Simulation summary

PET-OMat-S (machine-learned potential) predicts that Sc2Ge2Se2S3 (P3m1) (remark: doubtful: it includes the strain energy of another functional's geometry) has an enthalpy of formation of -1.0 eV/atom.
DFT (r2SCAN) predicts that zinc-blende HgTe has an enthalpy of formation of -0.2 eV/atom. In the lab, it shows a formation enthalpy of -33.9 kJ/mol (298 K).